First-principles data

Formula & Space group & Case & Theory & Result \\
\hline
PbGe$_{5}$Si$_{2}$ & Pmm2, #25 & - & HSE06 & lowest zone-center optical phonon frequency (negative if imaginary) 53.22 cm^-1 \\
RbNaHgF$_{6}$ & P312, #149 & - & SevenNet-0 (machine-learned potential) & E$_{form}$ -1.73 eV/atom \\
Zr2CSn & R-3m & on the lattice of Ti2CSn & r²SCAN & (ρλ)_ab 12.50 10⁻¹⁶ Ω m²; c-axis resistivity scaling figure of merit (ρ$_{0λ}$) 16.13 10⁻¹⁶ Ω m² \\
CuAl & P6/mmm, #191 & - & r2SCAN+SOC & DOS near E$_{F}$ (about ±0.2 eV) 0.265 states/eV per atom \\